Simulation summary

1. Ba₂Lu₂O₅ (No. 123), ε_biax = +3% in the (001) plane: LDA calculated band gap 1.97 eV
2. TaRh₂B₄ (No. 71): GGA-PBEsol lowest optical-branch frequency at the BZ center (negative for an imaginary mode) 116.2 cm-1
3. NaLuO₂ (No. 194), +2% [1-100] uniaxial strain: GGA-PBEsol atomic volume 13.3 Å3/atom
4. KIn₂Cu₃P₂ (No. 166): HSE06 atomic volume 21.2 Å3/atom
5. YZrB₄ (No. 191), 1/1 superlattice: HSE06 bulk modulus B0 208 GPa
6. Rb₃RhH₆ (No. 225), -2.4% uniaxial deformation along [110], cell otherwise fixed: GGA-PBEsol ΔE vs. the undeformed cell 1.340 meV/atom, applied uniaxial stress (σ > 0 for tension) -1.152 GPa
7. Ge2Zn3O5 (Cm): HSE06 (remark: doubtful: two programs disagree under PBEsol) atomic volume 14.1 Å3/atom
8. NbZr₂CN₂ (No. 107): r²SCAN mass per unit volume 7.327 g cm⁻³, nearest-neighbor distance averaged over all atoms 2.243 Å, lattice parameter a 3.228 Å, unit cell dimension c 13.72 Å, average distance from the Nb site to its 6 nearest neighbors 2.275 Å